First-principles data

PBEsol run on awaruite (FeNi3), +1% strain applied along the [001] axis finished: total DOS at the Fermi energy = 0.765 states/eV per atom, spin polarization P close to the Fermi level = -60.54 %, largest local spin magnetic moment μ_spin = 2.866 μB, strain energy per atom = 0.616 meV/atom, applied uniaxial stress (σ > 0 for tension) = 1.926 GPa; vs expt.: unstrained FeNi3 (Cu3Au type (L1_2), Pm-3m): ordered moment 2.97 μB (for Fe, 298 K, neutron diffraction and magnetization)
r²SCAN+D4 run on CaSrO4 (C2/m, no. 12) finished: volume per atom = 13 Å³/atom
rigid-ion Morse (force field) run on Mg2Zn3O5 (R3m, no. 160) finished: K_0 = 139 GPa
PBEsol run on La2PtSi6 (Amm2), -1.6% biaxial strain in the (001) plane finished: a-axis lattice constant = 4.026 angstrom, unit cell dimension b = 3.921 angstrom, c-axis lattice parameter = 22.29 angstrom, density = 6.055 g cm⁻³, average nearest-neighbour interatomic distance = 2.516 angstrom, minimum first-shell coordination distance d_min of La = 3.035 angstrom
LDA+U run on Sr2ZrTiO6 (Fm-3m, no. 225) (remark: doubtful: it includes the strain energy of another functional's geometry) finished: ΔE relative to P4/mmm = -14.61 meV/atom
PBE0@PBE run on PbZnSe2, 2D slab, +1.5% in-plane biaxial strain finished: calculated direct band gap = 2.381 eV
LAK run on KSb2 (Fd-3m, no. 227) (remark: doubtful) finished: formation energy = -0.2 eV atom⁻¹
LDA run on Mg6CdSn (P4/mmm) (remark: doubtful: the cell isn't fully relaxed) finished: formation energy = -0.1 eV atom⁻¹
PBEsol run on layered alpha-LiAlO2 (remark: without LO-TO splitting) finished: highest Γ-point phonon frequency = 714 cm⁻¹
LDA run on Li2H2OTe (Pm) finished: volume per atom = 12 Å³/atom
RPBE run on rock-salt AlP (remark: doubtful: it includes the strain energy of another functional's geometry) finished: total energy per atom referenced to the wurtzite (B4) structure = 315.8 meV/atom
PBEsol run on Ba2LaAsO6 (Fm-3m, no. 225) finished: formation energy = -2.6 eV atom⁻¹